DFT results

Zr2TiNi(1 1 0) (space group #99), slab thickness = 8.7 Å by r2SCAN → density of electronic states g(E) within roughly 0.2 eV on either side of the Fermi level 1.000 states/eV per atom
HgZn3S3Se (space group P3m1), In substituting for Zn (site 6 of 6), 1 in 18 by r2SCAN → calculated widest DOS gap near the Fermi level EF 0.563 eV, calculated ε(lowest unoccupied) − ε(highest occupied) 0.000 eV
Ta2WMo2(0 1 0) (space group #42), slab thickness = 4.6 Å by MS0 → density of electronic states g(E) within roughly 0.2 eV on either side of the Fermi level 1.173 states/eV per atom
Pb4Sn3S2Te5 (space group #1) by vdW-DF-cx → calculated ε(lowest unoccupied) − ε(highest occupied) 0.183 eV
SrRuFeGe2 (space group #119) by rMS-RPBEl → density of electronic states g(E) within roughly 0.4 eV on either side of the Fermi level 0.530 states/eV per atom, spin polarisation of the electronic states near the Fermi level -33.84 %, largest local spin magnetic moment μ_spin 2.088 μ_B
barium metatantalate (BaTa2O6) (space group #123), neutral oxygen vacancy (6-fold site), relative to the pure elements, supercell of 36 atoms by PBEsol → E_form 5.77 eV
UPtAl (space group #189) by PBEsol → mean atomic volume 18.8 Å^3/atom
ordered Ga0.5Al0.5Te (space group #187), zinc-for-gallium substitution, 1-in-8 replacement by LDA (remark: doubtful) → calculated widest DOS gap near the Fermi level EF 0.260 eV
Y2Sc2Ge2N (space group I4/mmm), (100) surface, 8.5 Å film by PET-OMAD-S (machine-learned potential) → surface energy σ 1.40 J/m2
Rb2PdCl4F2 (space group #12), copper-for-palladium substitution, 1-in-4 replacement by RS-DDH → calculated ε(lowest unoccupied) − ε(highest occupied) 1.818 eV, cell spin magnetic moment 1 μ_B, largest local spin magnetic moment μ_spin 0.686 μ_B
scandium dioxide (ScO2) (space group #12), (0 1 0) slab, slab thickness = 10.1 Å by PBEsol → ionization energy 4.66 eV
W2TiMoS8 (space group #156), bismuth-for-molybdenum substitution, 1-in-4 replacement by r²SCAN+D3(BJ) → energy of substitution 6.43 eV
CrMo3Fe2 (space group Amm2) by PBEsol → mean atomic volume 13.2 Å^3/atom
Ru3RhAl4 (space group #123), cadmium-for-aluminum substitution (next to 4 Rh and 4 Ru), 1-in-16 replacement by r2SCAN → lattice parameter a 2.993 Å, lattice constant c 12.01 Å, ⟨dNN⟩ (dopant site, 8-fold coordination) 2.666 Å, relative change in mean atomic volume 1.534 %
In4NAs2Sb (space group #160) by r2SCAN → lattice parameter a 4.195 Å, lattice constant c 41.84 Å
ordered PbS0.25Se0.75(0 0 1) (space group #11), slab thickness = 12.1 Å by HISS → calculated lowest direct bandgap 1.748 eV
TiV2Mn (space group #71) by SevenNet-0 (machine-learned potential) (remark: doubtful: it relaxed to a cell whose proportions differ from the given one's by over 8%) → formation energy per atom -0.10 eV atom⁻¹
Ba6Au2Al (space group #69) by r2SCAN → lattice parameter a 5.829 Å, b-axis lattice constant 15.40 Å, lattice constant c 17.37 Å
Zr2Ta3C5 (space group R-3m), O substituting for C (site 3 of 3), 20% O by r²SCAN+SOC → density of electronic states g(E) within roughly 0.4 eV on either side of the Fermi level 0.370 states/eV per atom
NiCuAl2 (space group #8) by r²SCAN+rVV10 → density of electronic states g(E) within roughly 0.4 eV on either side of the Fermi level 0.499 states/eV per atom
indium gallium zinc oxide (InGaZnO4) (space group #160), (11-20) slab, slab thickness = 5.0 Å by PBEsol → CBM depth below vacuum 4.74 eV
Zr2InN(0 0 1) (space group #63), slab thickness = 9.2 Å by HSEsol (remark: doubtful: it includes the strain energy of another functional's geometry) → surface energy σ 1.44 J/m2
LiLa2FeO6 (space group #148) by HLE17 (remark: not the ground state) → largest local spin magnetic moment μ_spin 2.657 μ_B
Y2FeIrGa4(0 1 0) (space group #38), slab thickness = 8.4 Å by PBEsol (remark: not the ground state) → work function φ 4.08 eV